CsBiWO6 (Imma); r2SCAN+U; mass that the first step gives off as O2: 2.6 %
CoSbO4 (I41md); r2SCAN+U; mass that the first step gives off as O2: 2.2 %
SrLaCuTiO6 (Pmma); r2SCAN+U; mass that the first step gives off as O2: 1.2 %
hexagonal Ba<sub>2</sub>ZnNiO<sub>5</sub> (P-6m2); r2SCAN+U; mass that the first step gives off as O2: 3.3 %